Computed values

| formula | space group | functional | remark | heat of formation [eV per atom] |
|---|---|---|---|---|
| KCdP | P4/nmm | TM | - | -0.37 |
| SiF$_{3}$ | #225 | WC | - | -2.56 |
| Ti2GeC | R3m | HSE06 | - | -0.90 |
| Zn$_{3}$SeTe$_{2}$ | #25 | r2SCAN | - | -0.64 |
| In$_{2}$AlGaN$_{3}$P | #8 | PET-MAD-S 1.6 (machine-learned potential) | - | -0.39 |
| CsCaCO$_{3}$F | #187 | r2SCAN | - | -2.58 |
| D03 Fe$_{3}$Ga | #225 | HSE06 | - | -0.07 |
| Ti$_{3}$Si | #139 | HSE06 | - | -0.46 |
| InAg | P63/mmc | PBEsol | - | 0.02 |
| ScGe$_{2}$TaO$_{8}$ | #119 | vdW-DF-cx | - | -2.47 |
| VNi$_{6}$In | #123 | PET-OMat-S (machine-learned potential) | - | -0.18 |
| Ti$_{2}$VAlN$_{2}$ | #44 | HSE06 | doubtful: it includes the strain energy of another functional's geometry | -0.98 |
| Zn2HgSTe2 | Imm2 | MACE-MPA-0 (machine-learned potential) | - | -0.40 |
| Mg3Pb4S7 | R-3m | PBEsol | - | -0.90 |
| SrZnS2O8 | P-3m1 | r2SCAN+rVV10 | - | -2.03 |
| CaSb2S3O | Cm | SevenNet-l3i5 (machine-learned potential) | - | -0.98 |
| SrZrCu$_{2}$ | #123 | LDA | doubtful: it includes the strain energy of another functional's geometry | 0.08 |
| BaZrPt | P4/nmm | HSE06 | - | -0.73 |
| Ta$_{5}$VPd$_{4}$ | #65 | PBEsol | doubtful: it relaxed to a cell whose proportions differ from the given one's by over 8% | -0.29 |
| CdMn$_{2}$ZrO$_{6}$ | #146 | r2SCAN | - | -2.37 |
| ruthenium monoboride | #187 | SOGGA | - | -0.38 |
| Ta2ZrC3 | P4/nmm | PBEsol | - | -0.77 |
| In2Ga4P3Sb3 | P3m1 | HSE06 | - | -0.29 |
| Na$_{3}$BiSe$_{4}$ | #121 | r2SCAN | - | -0.73 |